DFT results

With DFT-PBEsol, we obtain for ZrTi2Ru [P4mm, no. 99] a Debye temperature from elastic constants of 376.8 K.

Calculations on Hf3NbC2N2 [Pmm2, no. 25] with DFT-PBEsol yield a Debye temperature from elastic constants of 571.3 K.

Calculations on Cs2SnCl4I2 [I4/mmm, no. 139] with DFT-PBEsol yield a Debye temperature from elastic constants of 115.4 K.

With DFT-PBEsol, we obtain for Ti2CuAl5 [Cmmm, no. 65] a Debye temperature from elastic constants of 621.5 K.